First-principles data

GGA-PBEsol predicts that La2STeH2 (space group P-3m1, trigonal) (uniaxial strain ε = +3% along [1-100]) has a computed minimum direct band gap of 1.619 eV.